DFT results

An O atom (bonded to 1 In and 2 Zn; 2.80 Å from the defect) at interstitial H (charge -1; as H on metal; nearest metals Zn at 1.8 Å, In at 1.9 Å, Zn at 2.7 Å, Ga at 2.7 Å and In at 2.8 Å) in underdense amorphous InGaZnO₄ of density 5.24 g/cm³ was studied in LAK on r²SCAN geometries (remark: such values missed their lab check; a learned potential made the glass; usually not the lowest form at this charge; includes a lasting rearrangement of the glass), where its quadrupole coupling C_Q of ¹⁷O equals 4.18 MHz.

Within ωB97M-V//ωB97X-D3(BJ), dissociative electron attachment to gas-phase WCl₃(OH) producing WCl₃⁻ and OH (remark: not checked against measurements) is found to have a thermochemical threshold energy at 0 K of 2.32 eV.

Within r2SCAN, annealed fcc Cu(110) surface with 3.7 randomly deposited Cl atoms per nm² (mean over 2 configurations, 108 Å² surface unit cell) (remark: not checked against measurements) is found to have a fraction of reflected electrons that keep their in-plane wavevector of 0.63 and a fraction of electrons reflected into another band of 0.00.

The reaction O-H* + SiH4 → O-SiH3* + H2 on amorphous Si₂N₂O surface terminated with 1.7 NH₂, 3.4 OH and 3.4 NH groups per nm² (1.18 nm² periodic slab, gas held at 10 Pa) was studied in transition-state theory on r²SCAN+rVV10 (remark: this method missed its lab check on sticking probabilities; its edge-sharing tetrahedra may be unusually reactive; one patch of a glass that a learned potential made; the slab has a lower form), where its log10 of the net rate per site in s⁻¹, ignoring competing reactions (150 °C) equals -11.0, its log10 of the net rate per site in s⁻¹, ignoring competing reactions (250 °C) equals -8.6, its log10 of the net rate per site in s⁻¹, ignoring competing reactions (350 °C) equals -6.9 and its log10 of the net rate per site in s⁻¹, ignoring competing reactions (450 °C) equals -5.7.

Within transition-state theory on HSE06-D3(BJ)//r²SCAN+rVV10, the reaction [C4H7O2]* + MoCl5 → Cl* + [C4H7O2]MoCl4* at a full inhibitor layer of butanoic acid (bound by nPrCOOH + OH* → C4H7O2* + H2O; 4.5 per nm²), less one molecule per cell, on amorphous Al₂O₃ with 7.2 OH/nm² (1.11 nm² periodic slab, gas held at 10 Pa) (remark: not checked against measurements; an unconfirmed saddle; its electronic state is in doubt; one patch of a glass that a learned potential made; the reference layer relaxed to a lower form; the slab has a lower form; with estimated vibrations) is found to have a log10 of the rate constant of the reaction from the adsorbed state in s⁻¹ (400 °C) of -3.8.

Vacancy-assisted Li migration in titanium silicide TiSi₂ [#70] (at a Si lattice site with a paired Si vacancy, cell axes ordered a < b < c, rich limits bounded by the pure elements or by spontaneously forming vacancies, no competing compounds included) was studied in optB86b-vdW on r²SCAN geometries (remark: the same calculation in r2SCAN missed its lab check; diffusion in real samples may be far faster), where its activation energy of diffusion with equilibrium vacancies (Ti-rich) equals 2.28 eV and its activation energy of diffusion with equilibrium vacancies (Si-rich) equals 3.10 eV.

gaseous SnMe2Ph (name: dimethyl(phenyl)tin) was studied in ωB97M-V//ωB97X-D3(BJ) (remark: not checked against measurements), where its adiabatic electron affinity equals 1.82 eV.

Sb adatom on free-standing monolayer InSe was studied in HSE06 (remark: the same atoms are lower as another defect; such values missed their lab check), where its transition level above valence band (0/-1) equals 1.45 eV, its transition level below conduction band (0/-1) equals 0.82 eV and its transition level relative to the vacuum level (0/-1) equals -4.98 eV.

Within harmonic transition-state theory on rev-vdW-DF2, cyclo[CH(SiCl₃)CHCHCHCH]* decomposition to (Cp)* and SiCl₃* over Si-terminated TiSi(210) (indexed with b < c < a) (remark: this method missed its lab check on barriers) is found to have a log10 of the forward rate constant in s⁻¹ (200 °C) of 5.6, a log10 of the forward rate constant in s⁻¹ (300 °C) of 6.8, a log10 of the forward rate constant in s⁻¹ (400 °C) of 7.6, a log10 of the backward rate constant in s⁻¹ (300 °C, per site at unit coverages) of -8.5 and a log10 of the reaction probability per collision from the gas (300 °C) of -2.2.

an O vacancy with 2 N in place of 2 O beside it near the interface of amorphous HfO2 on amorphous In3GaZn2O8 (0.1 Å into the amorphous HfO2 from interface 1) was studied in HSE06 (remark: one site in one model; the glass itself may hold the carrier; the defect moves or rebonds away from this site; an unsure charge correction; this method missed its lab check), where its transition level above valence band of amorphous In3GaZn2O8 (+4/+3) equals 1.32 eV.

the reaction 2 Ru(chd)(CO)3(g) + 3/2 Si2H6(g) → Ru2Si3(s) + 2 C6H6(g) + 6 CO(g) + 13/2 H2(g) (chd: 1,3-cyclohexadiene) was studied in optB88-vdW//rev-vdW-DF2 (remark: this method missed its lab check, putting depositions too far uphill), where its electronic reaction energy equals 1.65 eV, its reaction free energy with each gas at 1 bar (200 °C) equals -5.90 eV, its reaction free energy with each gas at 1 bar (300 °C) equals -7.28 eV and its reaction free energy with each gas at 1 bar (400 °C) equals -8.65 eV.

an isolated In⁰–Re⁰ atom pair (lowest electronic state found, unrestricted calculation) was studied in scalar-relativistic Hartree-Fock (remark: unlike r2SCAN's), where its net number of unpaired spins (0.7 Å apart) equals 2, its net number of unpaired spins (0.8 Å apart) equals 2, its net number of unpaired spins (1.3 Å apart) equals 2, its net number of unpaired spins (1.5 Å apart) equals 4 and its net number of unpaired spins (1.6 Å apart) equals 4.